Calculated properties

WTa4Nb2 (Cm) by TM (remark: doubtful: it includes the strain energy of another functional's geometry) → enthalpy of mixing ΔH_mix from the C2/m end members WNb6 and WTa6 -2.203 meV atom⁻¹